Task: estimate the r²SCAN+rVV10 result for a gain peak (mostly the O-H stretch of weakly hydrogen-bonded OH bonded to Si) in the infrared difference spectrum (after less before, reacting groups only, field normal to the surface, 20 cm-1 line width) of the step O-SiMe3* + Si2Cl6 → O-Si(SiCl3)Cl2* + SiMe3Cl (earlier: SiMe3(NMe2) binds at O-H and loses NMe2 as HNMe2; SiCl3 = trichlorosilyl) on SiO2(101) (α-cristobalite, 4.9 single silanols/nm²) (1.6 nm² per periodic cell) (remark: such values missed their lab check in r2SCAN+rVV10; the product may have lower forms).
Answer: harmonic wavenumber 3759 cm-1

Q: What does DFT (PBEsol) give for the band of the rock of CH2 bonded to C and N (mixed with the rock of CH3 bonded to C; one mode per cell) at the reacting site after the step N-H* + Hf(NEtMe)4 → N-Hf(NEtMe)3* + HNEtMe on β-Si3N4(0001) covered with NH2 (6.0 nm⁻²) and NH (6.0 nm⁻²) (1.5 nm² per periodic cell) (remark: such values missed their lab check in r2SCAN+rVV10; the product may have lower forms)?
A: The harmonic wavenumber is 769 cm-1.

Q: What does PBEsol at r²SCAN's lattice give for C on Al's site next to Ge on Al's site in alpha-Al2O3 (R-3c) (charge 0, C3 symmetry, local vibrational mode: the only one) (remark: its lab check passed, but had no case like this)?
A: The harmonic wavenumber is 943 cm-1.

Q: What does PBEsol at r²SCAN's lattice give for the Fe_Ga–Mg_Ga complex in wurtzite gallium nitride (charge -1, Cs symmetry, local vibrational mode: the 3rd highest of 3, in a phonon gap) (remark: its lab check passed, but had no case like this)?
A: The harmonic wavenumber is 351 cm-1.

Task: estimate the rev-vdW-DF2 result for the band of the bend of SiH bonded to three Si (8 modes per cell) at the reacting site after the step GaCl3(g) → GaCl2* + Cl* (at two bonded surface atoms (bare Si and bare Si)) on otherwise H-terminated Si(110) (1.3 nm² per periodic cell) (remark: the product may have lower forms).
Answer: harmonic wavenumber (intensity-weighted mean) 605 cm-1

Q: What does rev-vdW-DF2 give for the band of the symmetric C-H stretch of CH3 bonded to Si (3 modes per cell) at the reacting site after the step SiMe3(NMe2) → SiMe3* + NMe2* on pristine m-ZrO2(-111) surface (1.3 nm² per periodic cell) (remark: such values missed their lab check in r2SCAN+rVV10; the product may have lower forms)?
A: The harmonic wavenumber (intensity-weighted mean) is 2926 cm-1.

Q: What does rev-vdW-DF2 give for the band of the Hf-O stretch of OH bonded to two Hf (mixed with the bend of OH bonded to two Hf; 2 modes per cell) at the reacting site after the step O-H* + TaCl5 → O-TaCl4* + HCl on hydroxylated (-111) surface of monoclinic HfO2 with 2.3 terminal OH/nm² and 2.3 bridging OH/nm² (1.3 nm² per periodic cell) (remark: such values missed their lab check in r2SCAN+rVV10; the product may have lower forms; less sure, as it couples to atoms that were held)?
A: The harmonic wavenumber (intensity-weighted mean) is 500 cm-1.

Q: What does DFT (PBEsol) give for the band of the rock of CH3 bonded to N (2 modes per cell) at the reacting site after the step NMe2* → NMe* + CH3* (earlier: NMe2 is adsorbed alone) on bare Mo(110) (1.1 nm² cell) (remark: such values missed their lab check in r2SCAN+rVV10; the product may have lower forms)?
A: The harmonic wavenumber (intensity-weighted mean) is 1054 cm-1.

Q: What does r²SCAN+rVV10 give for a gain peak (mostly the symmetric C-H stretch of CH3 bonded to C) in the infrared difference spectrum (after less before, reacting groups only, field normal to the surface, 20 cm-1 line width) of the step ZnEt* → Zn* + Et* (earlier: ZnEt2 dissociates at its bond to Et) on adsorbate-free Ir(111) (1.0 nm² per periodic cell) (remark: such values missed their lab check in r2SCAN+rVV10; noisy force constants; the product may have lower forms)?
A: The harmonic wavenumber is 2951 cm-1.

Task: estimate the r²SCAN+rVV10 result for the band of the bend of OH bonded to Ga and In (the higher in wavenumber of 2 such; one mode per cell) at the reacting site before the step O-H* + O-SiMe2(NMe2)* → (O)2SiMe2* + HNMe2 (earlier: SiMe2(NMe2)2 binds at O-H and loses NMe2 as HNMe2) on a-InGaZnO4 with 6.9 surface OH sites per nm² (1.2 nm² per periodic cell) (remark: such values missed their lab check in r2SCAN+rVV10; one small patch, and a learned potential made the glass).
Answer: harmonic wavenumber 1317 cm-1 and harmonic wavenumber with D in place of H 957 cm-1